{"compound": "Li2CdSiO4", "space_group": "C2/m", "system": "+2.4% biaxial strain in the (001) plane", "method": "GGA-PBEsol", "remark": "doubtful", "hole conductivity effective mass (directional harmonic mean) [mₑ]": 1.329}
{"compound": "Al1 La1 Nb1 O6 Pb1", "space_group": "No. 131", "method": "GGA-PBE", "average volume per atom [Å3/atom]": 12.4}
{"compound": "Co1 Ni1 Pt2 Si2", "space_group": "No. 160", "system": "under 20 GPa", "method": "GGA-PBEsol", "average volume per atom [Å3/atom]": 12.4}
{"compound": "O6 Pb1 Sr1 Zr2", "space_group": "No. 25", "method": "HSE06@PBE", "calculated lowest direct bandgap [eV]": 4.907}